Calculated properties

| Formula | Space group | Functional | Result |
|---|---|---|---|
| strontium cobaltate | R$\bar{3}$m | r²SCAN+U | shortest Co–O bond length 1.91 Å; shortest Sr–O bond length 2.70 Å |
| CoPuBr$_6$ | C2/m | r²SCAN+U+rVV10 | magnetization M 0.0 μ_B/atom |